Calculated properties

r²SCAN predicts that an O atom (neighbours In at 2.11 Å (which has 5 O), In at 2.13 Å (6 O), In at 2.24 Å (5 O), In at 2.45 Å (7 O); 2.63 Å from the defect) at interstitial H (charge -1; as H on metal; nearest metals Zn at 1.6 Å, In at 2.0 Å, In at 2.7 Å, Ga at 3.1 Å and In at 3.4 Å) in amorphous In-Ga-Zn oxide (In:Ga:Zn = 3:1:1) (remark: such values missed their lab check; a learned potential made the glass; usually not the lowest form at this charge) has a C_Q(¹⁷O) of 2.97 MHz and a η (EFG) of 0.70.